First-principles data

| formula | symmetry | case | theory | remark | result |
|---|---|---|---|---|---|
| Fe2Co3Pt4 | C2/m | - | PBEsol | - | net moment 1.37 μB/atom |
| Nb3W4 | R-3m | Nb_W^{0} (next to 4 Nb and 4 W), 28-atom simulation cell | r²SCAN | - | density of states within about 0.4 eV of the Fermi level 0.610 states/eV per atom |
| Sr2PdAg | Fm-3m | - | HSE06 | doubtful: it includes the strain energy of another functional's geometry | energy of formation -0.42 eV/atom |
| CuAu-ordered CuInS2 | P-4m2 | Pd_In, 1 of 8 replaced | SOGGA | doubtful: the moment doesn't fit the electron count, so bands are partly filled on this k-mesh | net spin moment of the cell 1.164 μB; largest spin moment on one atom 0.358 μB |
| perovskite LuGaO3 | Pnma | (100) slab, thickness t = 8.3 Å | r²SCAN | - | ionization energy 6.43 eV |
| Ta2CoAl3 | P63/mmc | v_Co^{0}, 36-atom simulation cell | r2SCAN+rVV10 | - | density of states within about 0.4 eV of the Fermi level 0.671 states/eV per atom |
| Ruddlesden-Popper SnBa2O4 | - | Re incorporated on the Sn sublattice, substituted fraction x = 1/5 | HSE06 | doubtful | calculated widest gap near the Fermi level 2.496 eV |
| In2HfSe3 | P21/m | sheet, 1 layer | r2SCAN+rVV10 | doubtful: it includes the strain energy of another functional's geometry | energy of formation -0.86 eV/atom |